ωB97M-V//ωB97X-D3(BJ) gives the gas-phase dissociation AlCl(NH3)⁻ (in loosely held pieces) → AlCl⁻ + NH3 (remark: not checked against measurements; the ion is at best metastable; a dipole-bound anion wouldn't show in this basis) a dissociation energy at 0 K of 0.19 eV.
ωB97M-V//ωB97X-D3(BJ) predicts that Cl⁻ formation from gas-phase TiH₂Cl⁻ by neutral loss of TiH₂ (remark: not checked against measurements) has a dissociation energy at 0 K of 2.67 eV.
ωB97M-V//ωB97X-D3(BJ) predicts that the gas-phase dissociation Ag(dmae)⁻ (rearranged) → Ag + dmae⁻ (dmae: 2-dimethylaminoethoxo) (remark: not checked against measurements) has a dissociation energy at 0 K of 1.35 eV.
ωB97M-V//ωB97X-D3(BJ) gives O⁻ formation from gas-phase MnO(OH)₂⁻ by neutral loss of Mn(OH)₂ (remark: not checked against measurements; the double hybrid and the other functionals disagree) a dissociation energy at 0 K of 3.77 eV.